Task: estimate the transition-state theory on ωB97M-V//r2SCAN+rVV10 result for the reaction O-[C2H6ClSi]* + Hf(NMe2)4 → O-Hf(NMe2)3* + [C2H6ClSi]NMe2 (Hf(NMe2)4 = tetrakis(dimethylamido)hafnium) at a full inhibitor layer of dichlorodimethylsilane (bound by SiMe2Cl2 + H* → SiC2H6Cl* + HCl; 2.8 per nm²), less one molecule per cell, on a-SiO2 (4.1 OH/nm²) (1.45 nm² periodic slab, gas held at 10 Pa) (remark: not checked against measurements; from a constrained structure, not a true saddle; one patch of a glass that a learned potential made; the slab has a lower form; the true top may be higher; with estimated vibrations).
Answer: decadic logarithm of the rate coefficient in s⁻¹ for reaction out of the adsorbed state at 250 °C 3.3